Calculated properties

We ran GW (G₀W₀@PBE) on B2 KCl in Pm-3m and found that its calculated E_g is 7.50 eV. In the lab, KCl (Fm-3m) shows a band gap of 8.68 eV (from Wannier series limit, n=1 and 2 lines, optical exciton series).
We ran PBEsol on monoclinic Ga2AlInO6 in Pm (2/2 superlattice) and found that its crystal density is 5.658 g/cm³, its average distance from each atom to its closest neighbor is 1.889 Å, its lattice parameter a is 5.929 Å, its b is 3.092 Å, its c-axis lattice parameter is 12.40 Å and its conventional unit-cell parameter β is 103.1 °.
When trigonal FeCo2Ni in P3m1 is calculated with PBEsol, the E_form is 0.02 eV/atom.
When tetragonal Ca4AsPO in I4mm (1/1 superlattice) is calculated with PW91, the average electron effective mass is 0.27 mₑ.
When monoclinic ScGaAlBP4 in Pm (1/1 superlattice) is calculated with PET-OMAD-S (machine-learned potential), the E_form is -0.41 eV/atom.
When orthorhombic HfTiO4 in P21212 is calculated with HSE06, the calculated E_g is 4.37 eV. When HfTiO4 (orthorhombic, Pbcn) is measured, the optical gap is 3.42 eV (film, as deposited, indirect allowed transition, XPS Hf:Ti 0.48:0.52, optical absorption).
We ran PBE+D3(BJ) on an isolated sheet of NbNI (bilayer, one layer rotated by 180°, I directly above N) and found that its calculated E_g is 0.00 eV.
When In2AlGaP2As2 in Pm (3 + 3 superlattice) is calculated with HSE03, the calculated E_g is 1.00 eV.
When tetragonal In2AlGaP4 in P-4m2 (2/2 superlattice) is calculated with PBEsol, the average electron effective mass is 0.12 mₑ.
When an isolated sheet of Y2Te2Se (bilayer, one layer rotated by 180°, Te directly above Y) is calculated with revPBE+D3(BJ)-ATM, the bilayer binding energy is 0.509 J m⁻².
When a sheet of InS (two layers, parallel, S over S) is calculated with PBE+D3(BJ), the lattice parameter a is 3.864 Å, the average distance from each atom to its closest neighbor is 2.532 Å, the vertical distance between the top and bottom atoms is 13.99 Å and the centre-to-centre interlayer spacing is 8.801 Å.
When Mo6IrPt in Pm-3 (1 + 1 superlattice) is calculated with PBE, the crystal density is 12.78 g/cm³, the average distance from each atom to its closest neighbor is 2.565 Å, the lattice parameter a is 5.001 Å, the average distance d_avg from Pt to the 12 nearest atoms is 2.799 Å and the average distance d_avg from Ir to the 12 nearest atoms is 2.793 Å.
When orthorhombic TaWSiGe in Pmm2 (1/1 superlattice) is calculated with PBE, the crystal density is 11.99 g/cm³, the average distance from each atom to its closest neighbor is 2.589 Å, the lattice parameter a is 3.088 Å, the b is 7.621 Å, the c-axis lattice parameter is 5.477 Å and the average distance d_avg from W to the 6 nearest atoms is 2.575 Å.
When tetragonal CuGaSeS in P-4 (2/2 superlattice) is calculated with PBE, the Θ_D (elastic) is 309.6 K.
When hexagonal YBiSc2O6 in P-6m2 (2/2 superlattice) is calculated with PBE, the average volume per atom is 14.4 Å^3/atom.
When GaBP2O8 in P-4 (1 + 1 superlattice) is calculated with PBEsol, the average volume per atom is 12.5 Å^3/atom.